Simulation summary

DFT-r2SCAN run on orthorhombic CrScFeYN4 (Cmc2_1) finished: largest atomic magnetic moment = 2.97 Bohr magnetons, magnetisation μ0M = 0.00 T, energy of the lowest non-ferromagnetic order relative to the ferromagnetic state = -318 meV per magnetic atom
DFT-r2SCAN run on monoclinic Cu3VP2 (P2_1) (remark: the magnetic order is undecided) finished: largest atomic magnetic moment = 0.70 Bohr magnetons, magnetisation μ0M = 0.04 T, Fermi-level spin polarization magnitude = 1 %, energy of the lowest non-ferromagnetic order relative to the ferromagnetic state = -1 meV per magnetic atom